compound & space group & case & method & average nearest-neighbor distance [Å] & minimum first-shell distance around Pd [Å] & largest Pd–ligand distance in the first coordination shell [Å] \\
\hline
PdNi$_{3}$Si$_{4}$ & Pm & uniaxial [001] strain of +2.4%, laterally clamped & DFT-PBEsol & 2.313 & 2.370 & 2.795 \\